| compound | theory | remark | result |
|---|---|---|---|
| film of crystalline MoZrC₂ on a-HfO₂, with 2 O/nm² at the interface | r²SCAN | a learned potential made the glass | vacuum work function of the separated metal slab 4.609 eV; unrelaxed Wad 3.275 J/m^2 |
| Ca3Y on amorphous ZrO2 | r²SCAN | a learned potential made the glass | vacuum work function of the separated metal slab 2.945 eV |
| film of largely disordered HfZn on a-HfO₂ | r²SCAN | a learned potential made the glass | vacuum work function of the separated metal slab 3.616 eV; unrelaxed Wad 3.575 J/m^2 |
| film of AlBe on a-HfO₂ | r²SCAN | a learned potential made the glass | vacuum work function of the separated metal slab 4.114 eV; unrelaxed Wad 2.787 J/m^2 |
| film of crystalline Ti₃HfC₄ on a-HfO₂, with 2 O/nm² at the interface | r²SCAN | a learned potential made the glass | vacuum work function of the separated metal slab 4.833 eV; unrelaxed Wad 4.045 J/m^2 |
| film of Rh on a-HfSiO₄ | r²SCAN | a learned potential made the glass | vacuum work function of the separated metal slab 4.758 eV; unrelaxed Wad 0.957 J/m^2 |
| film of crystalline HfNbC₂ on a-ZrO₂, with 7 O/nm² at the interface | r²SCAN | a learned potential made the glass | vacuum work function of the separated metal slab 5.550 eV |
| film of crystalline RuTa on a-ZrO₂, with 4.5 O/nm² at the interface | r²SCAN | a learned potential made the glass | vacuum work function of the separated metal slab 4.970 eV; unrelaxed Wad 3.561 J/m^2 |
| W3Pt on amorphous ZrO2 | r²SCAN | a learned potential made the glass | vacuum work function of the separated metal slab 4.392 eV; unrelaxed Wad 2.991 J/m^2 |
| film of largely disordered NiTi on a-Al₂O₃, with 4.5 O/nm² at the interface | r²SCAN | a learned potential made the glass | vacuum work function of the separated metal slab 3.850 eV |
| film of crystalline NbPd on a-ZrO₂ | r²SCAN | a learned potential made the glass | vacuum work function of the separated metal slab 4.114 eV; unrelaxed Wad 3.021 J/m^2 |
| largely disordered LaY on amorphous ZrO2 with 7 O/nm² between them | r²SCAN | a learned potential made the glass | vacuum work function of the separated metal slab 2.831 eV |
| film of Pt₃Ru on a-HfSiO₄ | r²SCAN | a learned potential made the glass | vacuum work function of the separated metal slab 5.196 eV; unrelaxed Wad 0.776 J/m^2 |
| crystalline TaW on amorphous HfSiO4 | r²SCAN | a learned potential made the glass | vacuum work function of the separated metal slab 4.806 eV; unrelaxed Wad 2.296 J/m^2 |
| film of crystalline Zr₃Nb on a-HfSiO₄ | r²SCAN | a learned potential made the glass | vacuum work function of the separated metal slab 3.856 eV; unrelaxed Wad 3.053 J/m^2 |
| film of crystalline VWN₂ on a-Al₂O₃ | r²SCAN | a learned potential made the glass | vacuum work function of the separated metal slab 3.566 eV; unrelaxed Wad 1.759 J/m^2 |
| film of crystalline Ag on a-HfO₂ | r²SCAN | a learned potential made the glass | vacuum work function of the separated metal slab 4.497 eV; unrelaxed Wad 0.450 J/m^2 |
| film of crystalline CdNb on a-ZrO₂, with 2 O/nm² at the interface | r²SCAN | a learned potential made the glass | vacuum work function of the separated metal slab 4.296 eV; unrelaxed Wad 2.471 J/m^2 |
| film of crystalline Ru₃Ni on a-HfO₂, with 7 O/nm² at the interface | r²SCAN | a learned potential made the glass | vacuum work function of the separated metal slab 6.060 eV; unrelaxed Wad 1.766 J/m^2 |
| crystalline HfZr on amorphous HfO2 with 4.5 O/nm² between them | r²SCAN | a learned potential made the glass | vacuum work function of the separated metal slab 3.897 eV; unrelaxed Wad 3.332 J/m^2 |
| film of crystalline NbTc on a-ZrO₂, with 4.5 O/nm² at the interface | r²SCAN | a learned potential made the glass | vacuum work function of the separated metal slab 4.698 eV; unrelaxed Wad 3.352 J/m^2 |
| film of crystalline Re₃Ti on a-ZrO₂, with 4.5 O/nm² at the interface | r²SCAN | a learned potential made the glass | vacuum work function of the separated metal slab 5.239 eV; unrelaxed Wad 3.478 J/m^2 |
| film of crystalline Be on a-ZrO₂, with 4.5 O/nm² at the interface | r²SCAN | a learned potential made the glass | vacuum work function of the separated metal slab 3.935 eV; unrelaxed Wad 3.293 J/m^2 |
| film of Al₃Ru on a-HfSiO₄ | r²SCAN | a learned potential made the glass | vacuum work function of the separated metal slab 4.133 eV; unrelaxed Wad 1.280 J/m^2 |
| film of crystalline Ti₃Al on a-Al₂O₃, with 4.5 O/nm² at the interface | r²SCAN | a learned potential made the glass | vacuum work function of the separated metal slab 4.171 eV; unrelaxed Wad 2.626 J/m^2 |
| film of crystalline Ni on a-HfO₂, with 4.5 O/nm² at the interface | r²SCAN | a learned potential made the glass | vacuum work function of the separated metal slab 6.080 eV; unrelaxed Wad 2.130 J/m^2 |
| film of crystalline AuRu on a-ZrO₂ | r²SCAN | a learned potential made the glass | vacuum work function of the separated metal slab 5.071 eV; unrelaxed Wad 1.274 J/m^2 |
| crystalline Ru3Nb on amorphous ZrO2 with 4.5 O/nm² between them | r²SCAN | a learned potential made the glass | vacuum work function of the separated metal slab 5.197 eV; unrelaxed Wad 3.182 J/m^2 |
| crystalline Os on amorphous HfSiO4 with 7 O/nm² between them | r²SCAN | a learned potential made the glass | vacuum work function of the separated metal slab 5.999 eV; unrelaxed Wad 0.595 J/m^2 |
| film of largely disordered AlHf on a-HfO₂, with 4.5 O/nm² at the interface | r²SCAN | a learned potential made the glass | vacuum work function of the separated metal slab 3.884 eV |
| IrTc on amorphous HfO2 | r²SCAN | a learned potential made the glass | vacuum work function of the separated metal slab 4.517 eV; unrelaxed Wad 2.398 J/m^2 |
| film of Ir₃V on a-HfO₂ | r²SCAN | a learned potential made the glass | vacuum work function of the separated metal slab 4.654 eV; unrelaxed Wad 2.481 J/m^2 |